r2SCAN+rVV10 run on monoclinic La4PTeS2 (P2/m, monoclinic) finished: EF-referenced center of mass of the occupied Te 5s partial DOS = -12.05 eV, tellurium 5p occupation number per atom = 4.3, EF-referenced center of mass of the occupied Te 5p partial DOS = -3.77 eV, sulfur 3p occupation number per atom = 4.5, EF-referenced center of mass of the occupied S 3p partial DOS = -4.49 eV
r2SCAN run on Cr3IrN (Pm-3m) finished: Re(ε) at 633 nm = 5.5, imaginary part of the relative permittivity at 633 nm = 24
r2SCAN+U run on triclinic AgV2(P2O7)2 (P-1, triclinic) finished: principal EFG component Vzz at the Ag site = -11.1 ×10²¹ V/m², ηQ(Ag) = 0.61
r2SCAN run on Zr2NiN (Cmcm) finished: imaginary dielectric function ε2 (interband only) at 3 eV = 14, imaginary dielectric function ε2 (interband only) at 5 eV = 9.2
r2SCAN run on trigonal Ac3PaP2N8 (P-3m1, trigonal) finished: formation enthalpy = -1.48 eV atom⁻¹
r2SCAN run on tetragonal Cs3Au2Br (cesium gold bromide) (P4/mmm, tetragonal) finished: r2SCAN gap without SOC = 2.06 eV
HSE06 run on monoclinic Rb4K2Hg2O (rubidium potassium mercury oxide) (C2/m, monoclinic) finished: computed bandgap = 0.00 eV
r2SCAN+rVV10 run on hexagonal cesium auride oxide (P6_3/mmc, hexagonal) finished: cesium 5p occupation number per atom = 5.9, VBM-referenced center of mass of the occupied Cs 5p partial DOS = -8.43 eV, gold 5d occupation number per atom = 10, VBM-referenced center of mass of the occupied Au 5d partial DOS = -2.66 eV, oxygen 2p occupation number per atom = 5.4, VBM-referenced center of mass of the occupied O 2p partial DOS = -0.19 eV
r2SCAN+rVV10 run on CsLa2CuTeS3 (Cmcm) finished: principal EFG component Vzz at the Te site = -2.46 ×10²¹ V/m², ηQ(Te) = 0.23
r2SCAN run on tetragonal Ta-Ni-Ru compound Ta2NiRu (I4/mmm, tetragonal), 99Ru Mössbauer spectrum finished: Ru Mössbauer isomer shift with respect to ruthenium metal = 0.15 mm/s, quadrupolar coupling constant at the Ru nucleus = -0.04 mm/s, principal EFG component Vzz at the Ru site = -0.55 ×10²¹ V/m², ηQ(Ru) = 0.00
r2SCAN run on Y2MgSi2 (P4/mbm) finished: imaginary dielectric function ε2 (interband only) at 0.5 eV = 20, imaginary dielectric function ε2 (interband only) at 0.75 eV = 20, imaginary dielectric function ε2 (interband only) at 1 eV = 15, imaginary dielectric function ε2 (interband only) at 1.25 eV = 16, imaginary dielectric function ε2 (interband only) at 1.5 eV = 16, imaginary dielectric function ε2 (interband only) at 2 eV = 18
r2SCAN+rVV10 run on triclinic RbCuSb2Cl8 (P-1, triclinic) finished: mean atomic volume = 29.2 Å^3/atom
r2SCAN run on orthorhombic Mo-Co-Rh compound Mo2CoRh (Pmmm, orthorhombic) finished: principal EFG component Vzz at the Mo site = 1.00 ×10²¹ V/m², ηQ(Mo) = 0.08, magnitude of the Mo quadrupole coupling constant = 0.531 MHz, highest nuclear quadrupole resonance frequency of molybdenum = 0.159 MHz, principal EFG component Vzz at the Co site = 2.28 ×10²¹ V/m², ηQ(Co) = 0.18
r2SCAN run on Y2IrO6 (P21/c) finished: largest local spin moment inside an integration sphere = 1.13 Bohr magnetons, mean spin splitting ⟨ΔEs⟩ of the filled bands (topmost 1 eV) = 0.020 eV, average spin splitting within 1 eV above the conduction band minimum = 0.011 eV, energy of the lowest competing magnetic order relative to the lowest altermagnetic order = 3.5 meV per magnetic atom
r2SCAN run on tetragonal CeAcB12 (cerium actinium boride) (P4/mmm, tetragonal) finished: plasma energy ħω_p = 4.41 eV, root-mean-square Fermi velocity = 6.87 ×10⁵ m/s, product of electrical resistivity ρ and carrier mean free path λ = 18.3 ×10⁻¹⁶ Ω m², lowest plasma frequency ωp = 4.40 eV, highest plasma frequency ωp in any direction = 4.41 eV, resistivity scaling figure of merit ρλ for the best axis = 17.8 ×10⁻¹⁶ Ω m²
r2SCAN+rVV10 run on trigonal calcium hydrogen sulfide (P-3m1, trigonal) finished: average QTAIM atomic volume of Ca = 13.9 Å³, average QTAIM atomic volume of H = 6.6 Å³, average QTAIM atomic volume of S = 33.7 Å³
r2SCAN+rVV10 run on rhombohedral Rb4PtP2 (rubidium platinum phosphide) (R-3m, rhombohedral) finished: E_hull = 29 meV per atom, cohesive energy of the solid = 2.83 eV atom⁻¹, ρ_calc = 3.86 g/cm^3, energy of formation including the spin-orbit interaction = -0.460 eV atom⁻¹
r2SCAN run on tetragonal Nb2VFe5B2 (niobium vanadium iron boride) (P4/mbm, tetragonal) finished: B0 = 184 GPa
r2SCAN+U run on Ca4ZnCoSi4O14 (P-4) finished: zinc 3d occupation number per atom = 9.9, VBM-referenced center of mass of the occupied Zn 3d partial DOS = -4.59 eV, cobalt 3d occupation number per atom = 7.2, VBM-referenced center of mass of the occupied Co 3d partial DOS = -2.29 eV, silicon 3p occupation number per atom = 0.9, VBM-referenced center of mass of the occupied Si 3p partial DOS = -5.09 eV
r2SCAN run on tetragonal Mg-Pd-Zn compound MgPd9Zn2 (P4/mmm, tetragonal) finished: average QTAIM atomic volume of Mg = 5.3 Å³, average QTAIM atomic volume of Pd = 16.6 Å³, average QTAIM atomic volume of Zn = 11.2 Å³
r2SCAN+rVV10 run on tetragonal La4SnTe3 (lanthanum tin telluride) (I4/mmm, tetragonal) finished: wavelength of the dip in R(λ) = 390 nm, reflectivity at the dip = 25 %
r2SCAN run on monoclinic Ca-Ag-Sn compound Ca2Ag3Sn2 (C2/m, monoclinic) finished: B0 = 56 GPa
HSE06 run on rhombohedral LiCa2AtO6 (R-3, rhombohedral) finished: computed bandgap = 3.11 eV
r2SCAN+rVV10 run on triclinic C12H14N2O3 (P-1, triclinic) finished: B0 = 14 GPa
r2SCAN+U run on monoclinic Fr2UF7 (francium uranium fluoride) (C2/c, monoclinic) finished: shortest U–F bond length = 2.15 Å, shortest Fr–F bond length = 3.05 Å
HSE06 run on orthorhombic Zn2CoBr6 (zinc cobalt bromide) (Ibam, orthorhombic) finished: computed bandgap = 4.24 eV
r2SCAN+rVV10 run on cubic CuInCr4Te8 (copper indium chromium telluride) (F-43m, cubic) finished: μ_Cu = -0.10 Bohr magnetons, μ_Cr = 3.14 Bohr magnetons
r2SCAN run on tetragonal Y-Mg-Rh-Sn compound Y2MgRh4Sn3 (P-4m2, tetragonal) finished: unscreened free-electron (Drude) plasma energy = 3.94 eV, lowest bare plasma energy over all polarisations = 3.65 eV, position of the lowest plasmon resonance = 14.20 eV, −ε′/ε″ (633 nm) = 0.08, solar absorptance at zero transmittance = 41 %, luminous transmittance of a 10 nm thick film = 27 %
r2SCAN run on FeNiZn (I4mm) finished: magnetic moment per atom = 1.04 μ_B/atom
r2SCAN run on Nb2Cr3Mn (R-3m) finished: reflectivity at 450 nm = 61 %, reflectivity at 550 nm = 60 %, reflectivity at 633 nm = 61 %, reflectivity at 650 nm = 62 %
r2SCAN run on triclinic Zr-W-Mn compound Zr3WMn8 (P1, triclinic) finished: density of states at the Fermi energy including spin-orbit interaction = 0.86 per eV per atom, spin-orbit-corrected cohesive energy E_coh = 4.22 eV atom⁻¹
r2SCAN run on tetragonal Ti-Zn-Ga compound Ti4ZnGa5 (P4/m, tetragonal) finished: reflectivity at 450 nm = 48 %, reflectivity at 550 nm = 49 %, reflectivity at 633 nm = 51 %, reflectivity at 650 nm = 51 %